- GeTe in Pnma: r²SCAN r2SCAN gap without the coupling 0.32 eV; vs measured: GeTe (R3m): optical gap = 0.5 eV